DFT results

r2SCAN predicts that the (210) surface of Mn2TiGe [Fm-3m] has a surface formation energy of 1.57 J/m2.
r2SCAN predicts that the (211) surface of Zn4Be3Si3O13 [P-43n] has a surface formation energy of 1.06 J/m2.
r2SCAN predicts that CuCoO2 [P63/mmc] has a magnetization M of 0.00 μ_B/atom.
r2SCAN gives Ag$_4$As$_2$Li$_2$S$_7$Te [Pm] a volume of 23.0 Å^3/atom.
Boltzmann equation in PET-OMat, on a structure that the potential relaxed and DFT didn't predicts that CrF$_2$ [P2$_1$/c] (temperature: 300) (remark: without scattering by spins) has a κ$_{ph}$,b (300 K, MLIP + BTE) of 4.93 W/m-K and a MLIP-based BTE lattice thermal conductivity along c at 300 K of 4.75 W/m-K.
phonons alone in r2SCAN, at 300 K gives AlCNb$_2$ MAX phase [P6$_3$/mmc] (spin-orbit: if heavy) a ρ$_{ph}$(300 K) of 16.16 μΩ cm and an electronic mean free path ℓ at T = 300 K from r²SCAN, with any spin–orbit coupling correction included of 8.8 nm. In experiments on AlCNb2 (P63/mmc), the resistivity is 29 μΩ cm (300 K).
r2SCAN gives PdZn$_5$ [P-62m] a ρ$_{el}$-ph (T = 300 K, lowest-resistivity direction) of 5.59 μΩ cm.
PBEsol gives Ge$_3$N$_4$Sr$_6$ [Ccce] a mass per unit volume of 4.40 g/cm³, a decomposition energy (negative if stable) of 110 meV per atom and a total density of states (TDOS) at E$_F$ of 0.31 per eV per atom.
r2SCAN predicts that AlGa$_3$ [Cm] has a mass per unit volume of 5.08 g/cm³, a decomposition energy (negative if stable) of 27 meV per atom, an E$_{coh}$ of 3.00 eV/atom and a total density of states (TDOS) at E$_F$ of 0.13 per eV per atom.
r2SCAN gives As$_4$Mg$_3$NaNb [P-43m] (temperature: 300) a c-axis phonon thermal conductivity κ$_{ph}$ at T = 300 K (Boltzmann transport equation, r²SCAN meta-GGA) of 5.12 W/m-K.
HSE06 gives V2CrMnSi [R3m] a computed E$_g$^dir of 0.63 eV.
r2SCAN gives O3TcZn [R3c] a modulus of rigidity of 80 GPa and a Young's modulus (Y) of 215 GPa.